Computed values

formula	symmetry	case	theory	remark	ionization potential [eV]
HfGeO4	P4/nbm	(100) surface, 5.1 Å film	TASK	-	7.6
BeTlBr3	C2/m	(001) surface, 5.4 Å film	DFT (LDA)	-	6.6
(10-10)-oriented trigonal CaZnO₂ surface	P3₁21	thickness t = 6.3 Å	r2SCAN+D3(BJ)	-	4.9
BaAgBiSe3	P21/m	(010) surface, 6.4 Å film	DFT (r2SCAN)	-	4.7
LiCrSe2	R-3m	(11-20) surface, 11.0 Å film	HISS	-	5.7
(11-20)-oriented rhombohedral Hg₃Zn₂Te₅ surface	R3m	thickness t = 6.7 Å	HISS	-	5.7
(100)-oriented orthorhombic IrBiS surface	Pca2₁	thickness t = 12.3 Å	DFT (r2SCAN)	-	4.7
SrGeV2O8	C2/m	(100) surface, 12.6 Å film	HSEsol	-	7.4
(11-20)-oriented trigonal GaAl₃P₃As surface	P3m1	thickness t = 7.8 Å	HISS	-	6.4
(100)-oriented tetragonal Ag₂ZnSiO₄ surface	I-4	thickness t = 4.9 Å	MS0	-	5.5
rhombohedral TaVMo₂O₁₁	R3m	sheet, 1L	HSE03	doubtful	9.7
orthorhombic CrSCl (chromium sulfide chloride)	Pmmn	sheet, 1L	rVV10	-	6.4
(100)-oriented monoclinic RuSnSe surface	P2₁/c	thickness t = 11.8 Å	hybrid DFT (HSE06)	-	3.9
monoclinic Mo₂SSe₂Te	C2/m	sheet, 1L	HSE06+D3	doubtful	5.3
(100)-oriented monoclinic Sr₂ZnNAs surface	P2₁/m	thickness t = 13.0 Å	hybrid DFT (HSE06)	-	2.5
(100)-oriented tetragonal KAuTe₂ surface	P4/mbm	thickness t = 12.1 Å	hybrid DFT (HSE06)	-	5.6
InGaSTe	-	neutral tellurium antisite on the sulfur site in a sheet, periodic cell with 36 atoms	DFT (r2SCAN)	doubtful	6.2
(001)-oriented monoclinic KInGe₂O₆ surface	C2/c	thickness t = 5.4 Å	r2SCAN+D3(BJ)-ATM	-	6.2
monoclinic Si (silicon)	P2₁/m	(010) facet, 11.5 Å layer with hydrogen surface passivation	WC	-	4.8
Hg3S2Se	P3m1	(11-20) surface, 4.2 Å film	HSEsol+SOC	-	6.0
(110)-oriented tetragonal Cd₂OTe surface	I-42d	thickness t = 4.1 Å	DFT (r2SCAN)	-	5.9
Ag2CdSiSeTe3	Cm	(010) surface, 8.8 Å film	HISS+SOC	-	6.0
(10-10)-oriented trigonal Pb₆Se₅Te surface	P-3m1	thickness t = 3.8 Å	hybrid DFT (HSE06)	-	4.8
monoclinic BiSb₂GaTe₆	Cm	sheet, 1L	HSE06+D3	-	5.1
matlockite-type PbFI	-	sheet, 2-layer stack	MS-PBEl	-	6.5
Al2GeTe	I-42d	(110) surface, 14.8 Å film	MS-PBEl	-	4.9
Cd3Zn2Se2Te3	R3m	(11-20) surface, 8.7 Å film	HISS	-	6.2
(10-10)-oriented trigonal MgCd₃Zn₂S₆ surface	P31m	thickness t = 6.0 Å	HSE12	-	7.1
SnGe	P63mc	(10-10) surface, 15.0 Å film, hydrogen-capped	HSE12s	doubtful: this k-mesh is coarse for a metal	4.7
(11-20)-oriented rhombohedral LuTlPo₂ surface	R-3m	thickness t = 13.2 Å	EV93	-	3.9
GaAlN₂	-	(010) film, thickness: approx. 8 Å	DFT (PBEsol)	-	4.8
(101)-oriented tetragonal KGaPo₂ surface	I4/mcm	thickness t = 11.0 Å	r2SCAN+D3(BJ)-ATM	-	4.7